First-principles data

At the r²SCAN+rVV10//rev-vdW-DF2 level, the reaction 1/2 [IrCl3]2(g) + 1/2 (CH3)2NNH2(g) → Ir(s) + HCN(g) + 3 HCl(g) (remark: this method missed its lab check, putting depositions too far uphill) shows a ΔE_el for the reaction of -0.31 eV, a Gibbs reaction energy at 200 °C, all gases at 1 bar each of -2.70 eV, a Gibbs reaction energy at 300 °C, all gases at 1 bar each of -3.11 eV and a Gibbs reaction energy at 400 °C, all gases at 1 bar each of -3.53 eV.
According to r²SCAN+rVV10//rev-vdW-DF2, the reaction SiH2N(C(CH3)(NCH(CH3)2))(CH(CH3)2)* → SiHN(C(CH3)(NCH(CH3)2))(CH(CH3)2)* + H* on Si-terminated CoSi2(111) (remark: not checked against measurements) has a surface reaction energy ΔE, each adsorbate in its own cell of -0.21 eV.
According to transition-state theory on rev-vdW-DF2//r²SCAN+rVV10, dichlorobis(cyclopentadienyl)hafnium adsorbed on a full inhibitor layer of acetylacetone (enol) (bound by Hacac → C5H7O2* + ½ H2; 2.5 per nm²) on clean Ru(0001) (1.57 nm² surface unit cell, gas-phase pressure of 10 Pa) (remark: not checked against measurements; with estimated vibrations) has a log₁₀ of the equilibrium fractional surface coverage of the undissociated molecule at 250 °C, reactions excluded of -6.6.
At the r2SCAN level, a Zn atom (neighbours O at 1.89, 1.95, 1.97 and 2.03 Å; nearest metal Ga at 2.88 Å; 3.46 Å from the defect) at an O vacancy (charge +2; the missing O was bonded to 2 Ga and 1 Zn; nearest metals Ga at 2.2 Å, Zn at 2.3 Å, Ga at 2.6 Å, Zn at 3.0 Å and Ga at 3.3 Å) in InGaZnO4 (amorphous, low density, 5.24 g/cm³) (remark: such values missed their lab check; a learned potential made the glass; the structure isn't a minimum in HSE06; includes a lasting rearrangement of the glass) shows a nuclear quadrupole coupling constant C_Q of ⁶⁷Zn of 20.4 MHz and an asymmetry parameter η of the electric field gradient tensor of 0.78.